{"compound": "LiH3NBr", "space_group": "No. 4", "method": "HSE06", "calculated E_g [eV]": 5.73}
{"compound": "Ruddlesden-Popper Ba4Zr3S10", "space_group": "No. 139", "method": "HSE06", "calculated E_g [eV]": 1.18}
{"compound": "In2AlGa5P6As2", "space_group": "Pm", "system": "on the lattice of In2AlGa5P6Sb2", "method": "PBEsol0", "calculated E_g [eV]": 1.89}
{"compound": "Fe3In2B2", "space_group": "No. 65", "method": "PBEsol+DMFT", "calculated E_g [eV]": 0.00}
{"compound": "CHP5O3", "space_group": "No. 9", "method": "PBE0", "calculated E_g [eV]": 2.26}
{"compound": "CaCo2Sn2", "space_group": "No. 139", "method": "HISS+SOC", "calculated E_g [eV]": 0.00}
{"compound": "TiNiGe", "space_group": "No. 187", "system": "cell parameters taken from TiIrGe", "method": "HSE06", "calculated E_g [eV]": 0.00}
{"compound": "Co2Ru4Ni6Cu3", "space_group": "No. 12", "system": "uniaxial [010] strain of -1.5%", "method": "HSE12", "calculated E_g [eV]": 0.00}
{"compound": "CaAg2SnSe4", "space_group": "I-42m", "system": "on the lattice of CaAg2SnS4", "method": "GW (G0W0@r²SCAN)", "calculated E_g [eV]": 1.86}
{"compound": "Co3Al2B2", "space_group": "No. 65", "method": "HISS", "calculated E_g [eV]": 0.00}
{"compound": "Sc2AsTe", "space_group": "No. 194", "method": "rev-vdW-DF2", "calculated E_g [eV]": 0.00}
{"compound": "LiGe2P3", "space_group": "No. 44", "method": "TASK", "calculated E_g [eV]": 0.80}
{"compound": "LiTaO2", "space_group": "No. 160", "method": "DD-r²SCANH", "calculated E_g [eV]": 2.89}
{"compound": "BeMg2Te2Se", "space_group": "No. 8", "method": "PBEsol", "calculated E_g [eV]": 1.56}
{"compound": "AlAuB4", "space_group": "No. 191", "system": "cell parameters taken from MgAuB4", "method": "r²SCAN", "calculated E_g [eV]": 0.00}
{"compound": "CsKMoOF5", "space_group": "No. 44", "method": "HSEsol", "calculated E_g [eV]": 3.27}
{"compound": "C15 TaV2", "experimental value": "band gap 0 eV (C-15, a metal, no gap)", "method": "HSE06", "calculated E_g [eV]": 0.00}
{"compound": "TiTaSTe3", "space_group": "P3m1", "system": "on the lattice of ZrTaSTe3", "method": "HSEsol", "calculated E_g [eV]": 0.00}
{"compound": "Sr2GaP2O8F2", "space_group": "P21/c", "system": "+1.5% biaxial strain in the (001) plane", "method": "r²SCAN+D3(BJ)-ATM", "calculated E_g [eV]": 0.00}
{"compound": "Ti8SiGeC4S2", "space_group": "No. 44", "system": "under 8 GPa pressure", "method": "r²SCAN", "calculated E_g [eV]": 0.00}
{"compound": "Mg3Cd2HgTe6", "space_group": "No. 8", "system": "uniaxial [100] strain of -3%", "method": "M06-SX", "calculated E_g [eV]": 1.88}
{"compound": "SbScO3", "space_group": "No. 160", "method": "r²SCAN", "calculated E_g [eV]": 3.89}
{"compound": "Al2In2NPAs2", "space_group": "No. 39", "method": "HSE06", "calculated E_g [eV]": 0.57}
{"compound": "HgCd3Se4", "space_group": "No. 160", "system": "cell parameters taken from HgCd3S4", "method": "HSE06", "calculated E_g [eV]": 1.16}